| crystal | symmetry | system | functional | remark | result |
|---|---|---|---|---|---|
| bare rutile SnO2(110) | - | top Sn atom (originally bonded to 5 O) carrying 4 OCH3 (the surface has 4 H on its O atoms), 1.29 nm² cell | r²SCAN+rVV10 | a state may be metastable; sensitive to the slab's thickness | Bader charge of the Sn atom 2.51 e; total Bader charge of the ligands -2.49 e; outward displacement of the Sn atom 2.79 Å; length of the Sn atom's shortest bond to the surface 2.07 Å; number of the Sn atom's remaining bonds to the surface 2 |
| CaF2 | Fm-3m | Sn on Ca's site | r²SCAN | - | Bader charge of the Sn atom (defect charge +2) 2.84 e; Bader charge of the Sn atom (defect charge 0) 1.68 e; Bader charge of the Sn atom (defect charge -2) 0.29 e; Bader charge of the Sn atom (defect charge -3) -0.47 e; Bader charge of the Sn atom (defect charge -4) -1.17 e |